{"compound": "non-defect Zn-O bond near the interface of a-InGaZnO₄ covered by a-SiO₂", "system": "0.6 Å into the amorphous SiO2 from interface 1, total charge 0, reaction: among the atoms of Zn-O + NH3, a step that breaks In-O, In-O, Zn-O, Zn-O, Zn-O, Si-N and N-H and forms In-O, Zn-N, Zn-O, Zn-N and O-H", "method": "HISS", "remark": "one path at one site in one model; may include a change elsewhere in the stack; not checked against measurements", "energy change of the reaction (products minus reactants) [eV]": 2.39}
{"compound": "near-interface O vacancy in HfO₂/Si(001)", "system": "interface 2 (bottom Si(001) face against a-HfO₂), d = 3.2 Å into the HfO₂, site bonded to 3 Hf atoms", "method": "HSE06", "remark": "one site in one model; shallow levels aren't counted; a lower structure may be missing", "stable defect charge at E_F − E_V = 0, with E_V that of Si [e]": 2, "charge state of lowest formation energy at the Si conduction band minimum [e]": 0.00}
{"compound": "the reaction Ti(CH3CH(CH2)CH3)I3* → TiI3* + CH3CH(CH2)CH3* on Al-terminated Al3Ti(110)", "method": "harmonic transition-state theory on optB88-vdW//rev-vdW-DF2", "remark": "the same calculation in rev-vdW-DF2 missed its lab check on barriers; the program warned about an electronic state", "log10 k_fwd (s⁻¹) at 200 °C": 8.6, "log10 k_fwd (s⁻¹) at 300 °C": 9.4, "log10 k_fwd (s⁻¹) at 400 °C": 9.9, "log10 of the reverse rate constant in s⁻¹ at 300 °C, per site at unit coverages": 7.5}
{"compound": "gas-phase dissociation Ru(CO)4(SMe2) → Ru(CO)4 + Me2S", "method": "B2GP-PLYP-D3(BJ)//ωB97X-D3(BJ)", "remark": "not checked against measurements", "energy required to break the bond at T = 0 K [eV]": 1.26}
{"compound": "amorphous Si₃N₄ film surface with NH₂ and NH site densities of 4.3 and 4.3 nm⁻², respectively", "system": "MoO2Br2 adsorbed, surface cell area 1.16 nm²", "method": "r²SCAN+rVV10", "remark": "one patch of a glass that a learned potential made; the slab has a lower form", "nearest-neighbour distance from the molecule's Mo to surface N [Å]": 2.26, "nearest-neighbour distance from the molecule's O to surface H [Å]": 2.25, "percentage elongation of the most stretched Mo-Br bond of the adsorbate [%]": 6, "net Bader charge of the adsorbed molecule [e]": -0.24}
{"compound": "α-quartz SiO2(10-10) with 7.6 vicinal silanols per nm²", "system": "reaction O-H* + SiMe3(NMe2) → O-SiMe3* + HNMe2 (first ligand exchange), 1.31 nm² cell", "method": "RPBE//r²SCAN+rVV10", "remark": "not checked against measurements; other bonds change too", "energy of the separated products relative to the separated reactants [eV]": -0.24, "reaction energy excluding product desorption (separated reactants to adsorbed products) [eV]": -0.49, "energy required to desorb the gaseous product [eV]": 0.25}
{"compound": "amorphous phase of InGaZnO₄ (3 K/ps quench)", "system": "O atom (neighbours Ga at 1.91 Å (which has 4 O), In at 2.20 Å (4 O), In at 2.22 Å (6 O), In at 2.25 Å (5 O); 2.92 Å from the defect) at an O vacancy holding two H (charge 0; as two H on metals; the missing O was bonded to 3 Ga; nearest metals Ga at 1.6 Å, Ga at 2.1 Å, Ga at 2.8 Å, Ga at 2.9 Å and Zn at 3.3 Å)", "method": "r²SCAN ΔSCF", "remark": "not checked against measurements; a learned potential made the glass; includes a lasting rearrangement of the glass", "O 1s core-level shift (CLS) from the mean O binding energy in the pristine film [eV]": 0.20}
{"compound": "zinc-blende GaAs", "space_group": "F-43m", "system": "N on As's site next to a vacancy of As, charge 0, spin 1/2, about C1 symmetry, nucleus: Ga with 1 N at 2.07 Å and 2 As at 2.56 Å, with the most spin", "method": "DD-PBE0 on HSE06 geometries", "remark": "this charge is never the stable one; the isotropic part lacks core polarization", "isotropic hf interaction constant a of ⁶⁹Ga [MHz]": 2142, "b(⁶⁹Ga) (axial hf term, A∥ = a + 2b) [MHz]": 57.0}
{"compound": "amorphous In-Ga-O with In:Ga = 2:1", "system": "O atom (bonded to 3 In and 1 Ga; to 4 In without the defect; 3.58 Å from the defect) at interstitial H (charge +1; as a hydroxyl; nearest metals Ga at 2.5 Å, Ga at 2.6 Å, In at 2.7 Å, In at 2.8 Å and In at 2.9 Å)", "method": "r2SCAN", "remark": "such values missed their lab check; a learned potential made the glass", "C_Q (e²qQ/h) of ¹⁷O [MHz]": -2.17, "asymmetry η_Q of the quadrupole coupling tensor": 0.45}
{"compound": "bare Mo(110) versus β-Si3N4(0001) with 6.0 OH and 6.0 NH per nm²", "system": "initial uptake of MoCl5 after the inhibitor 3-hexyne (100 Pa; a layer with a one-molecule gap in each cell wherever it stays), precursor at 10 Pa", "method": "transition-state theory on r²SCAN+rVV10 (no better than guessing on published processes)", "remark": "this method missed its lab check on sticking probabilities; first steps on ideal surfaces, not a film's selectivity; the limits are for a further step that takes 1 s or no time; the slab has a lower form; this approach missed its lab check on selectivity; uptake on Mo(110) may be too high; uptake on hydroxylated Si3N4 may be too high", "lower limit of log10 of the uptake rate on Mo(110) over that on hydroxylated Si₃N₄ at 250 °C": 0.0, "upper-bound log₁₀ uptake-rate ratio, Mo(110)/hydroxylated Si₃N₄, at 250 °C": 4.8}
{"compound": "HfZrO4", "space_group": "Pc", "system": "Cu on Hf's site, polar orthorhombic phase, Hf and Zr in alternate (001) planes, charge -2, spin 1/2, about C1 symmetry, nucleus: Cu with 5 O at 1.99 to 2.21 Å, part of the defect and with the most spin", "method": "PBEsol on HSE06 geometries", "remark": "transition-metal guests' couplings missed their lab check; the orbital term is left out, and may be large", "⁶³Cu anisotropic HFCC T with A∥ = A_iso + 2T [MHz]": -230}
{"compound": "amorphous Si2N2O with 1.7 NH2, 3.4 OH and 3.4 NH per nm²", "system": "reaction NH2* + H2O2 → OOH* + NH3 (surface group's replacement), 1.18 nm² supercell", "method": "transition-state theory on ωB97M-V//r²SCAN+rVV10", "remark": "not checked against measurements; its edge-sharing tetrahedra may be unusually reactive; one patch of a glass that a learned potential made", "log10[k(300 °C)/s⁻¹], starting from the adsorbed state": 4.8, "log10[k(400 °C)/s⁻¹], starting from the adsorbed state": 5.7}
{"compound": "bare α-Al₂O₃ surface with (0001) orientation", "system": "reaction Hf(NEtMe)4 → Hf(NEtMe)3* + NEtMe* (dissociative adsorption), 1.37 nm² supercell", "method": "r²SCAN+rVV10", "remark": "the saddle may be that of another motion", "ZPE shift of the forward reaction barrier, from the adsorbed state [eV]": -0.03, "change in the transition-state energy on including ZPE, versus separated reactants [eV]": 0.01}
{"compound": "gas-phase electron–SeHF collision process yielding the SeH⁺ fragment ion, a neutral F atom and 2 free electrons", "method": "ωB97M-V//ωB97X-D3(BJ)", "remark": "not checked against measurements", "E_th (thermochemical, 0 K) [eV]": 13.04}
{"compound": "N vacancy close to the SiO₂/GaN interface for the two polar orientations of GaN", "system": "depth 1.3 Å in the GaN, Ga-polar (0001) face against SiO₂, interface 1", "method": "r2SCAN", "remark": "one site in one model; a metastable level in HSE06; the defect moves or rebonds away from this site; includes a wider rearrangement of the stack; its rebonding leaves an atom further out short of a bond; the same calculation in HSE06 missed its lab check", "thermodynamic charge-state transition energy (+3/+2) from the valence band top of GaN [eV]": 1.46, "thermodynamic charge-state transition energy (+2/+1) from the valence band top of GaN [eV]": 0.99}
{"compound": "otherwise clean Si(001)-2×1, strained by +1.5% in its plane", "system": "reaction SiH2Cl* → SiH2* + Cl* (decomposition of an adsorbed fragment; the group's Cl moves to a surface Si atom that is three or more bonds from its site, and its Si atom bonds to a surface Si atom that is two bonds from its site) at the two atoms of one dimer (Si-SiH2Cl and Si-Cl), 2.44 nm² cell", "method": "r²SCAN+rVV10", "remark": "a bare dimer is flat rather than buckled in some state; on this stretched face a flat dimer may be lower; the path was followed in a higher electronic state", "ZPE contribution to the reaction energy ΔE [eV]": 0.00}
{"compound": "a-HfO₂ with an OH site density of 6.7 sites/nm²", "system": "reaction O-H* + HfCl4 → O-HfCl3* + HCl at a full inhibitor layer of butanethiol (bound by BuSH + OH* → C4H9S* + H2O; 3.3 per nm²), surface cell area 1.19 nm²", "method": "r²SCAN+rVV10", "remark": "not checked against measurements; from a constrained structure, not a true saddle; one patch of a glass that a learned potential made", "saddle-point energy relative to the isolated reactants [eV]": -0.76, "activation barrier from the adsorbed state [eV]": 0.74, "change in transition-state energy on inhibition, inhibited minus uninhibited, most favourable site on each surface [eV]": 0.88}
{"compound": "Si0.5Ge0.5(100)-(2×1), with one H on each dimer atom", "system": "reaction Si-H* + Hf(NMe2)4 → Si-Hf(NMe2)3* + HNMe2 (Hf(NMe2)4 = tetrakis(dimethylamido)hafnium), 1.22 nm² cell, gas at 10 Pa", "method": "transition-state theory on rev-vdW-DF2//r²SCAN+rVV10", "remark": "this method missed its lab check on sticking probabilities; a lower path may exist; one random arrangement of the alloy; with estimated vibrations", "log10 of the site-normalised net rate (s⁻¹) at 150 °C, parallel reactions not considered": -2.0, "log10 of the site-normalised net rate (s⁻¹) at 250 °C, parallel reactions not considered": -2.1, "log10 of the site-normalised net rate (s⁻¹) at 350 °C, parallel reactions not considered": -2.1, "log10 of the site-normalised net rate (s⁻¹) at 450 °C, parallel reactions not considered": -2.2}
{"compound": "gaseous SbH2(OEt)", "system": "name: ethoxodihydridoantimony", "method": "PBE0-D3(BJ)//ωB97X-D3(BJ)", "remark": "not checked against measurements", "first vertical ionization energy [eV]": 9.61, "ionization energy (adiabatic) [eV]": 8.76, "adiabatic electron affinity E_ea [eV]": 0.14, "anion VDE [eV]": 1.54}
{"compound": "α-PbO₂-like TiO₂ with 1 Ti → Ca and 1 O vacancy per 12-formula-unit cell", "system": "most stable arrangement identified, cell fully relaxed at 0 GPa", "method": "PBEsol", "remark": "the same calculation in r2SCAN+rVV10 missed its lab check; the rutile cell is partly reconstructed; the rutile cell can't hold a distortion that may lower it; the α-PbO2-type cell is partly reconstructed; these methods wrongly put other TiO2 phases below rutile; the α-PbO2-type cell's phonons weren't tested", "energy relative to rutile [meV per formula unit]": -45.8}
{"compound": "an extra Li atom in amorphous CaMgSi2O6", "system": "Fermi level at mid-gap", "method": "HSE06 on r²SCAN geometries", "remark": "not checked against measurements; a learned potential made the glass", "most stable charge state [e]": 1}
{"compound": "WCl6", "space_group": "R-3", "method": "r²SCAN+rVV10//rev-vdW-DF2", "remark": "not checked against measurements; has imaginary modes", "Δ_fH at T = 298 K, harmonic, referenced to W(s) + Cl₂(g) at p(Cl₂) = 1 bar [eV atom⁻¹]": -1.101}
{"compound": "gaseous CH2", "system": "name: methylene", "method": "B2GP-PLYP-D3(BJ)//ωB97X-D3(BJ)", "ionization energy (adiabatic) [eV]": 10.25, "adiabatic electron affinity E_ea [eV]": 0.56}
{"compound": "BH₂N(CH₃)₂(ads) → BHN(CH₃)₂(ads) + H(ads) on the Mo(321) surface", "method": "r²SCAN+rVV10//rev-vdW-DF2", "remark": "the same calculation in rev-vdW-DF2 missed its lab check", "forward barrier E_a,fwd, referenced to the adsorbed reactant [eV]": 0.21, "TS energy vs. gas-phase reactant [eV]": -2.45}